Computed values

| Compound | Space group | Functional | Remark | Energy relative to the Pmn21 ordering [meV/atom] |
|---|---|---|---|---|
| triclinic ordered Sn0.5Ge0.5S | #1 | r²SCAN+rVV10 | doubtful: it includes the strain energy of another functional's geometry | -4.186 |